{"formula": "MgAg2GeS4", "sg": "P-42m", "xc": "MVS", "calculated band gap Eg [eV]": 1.3}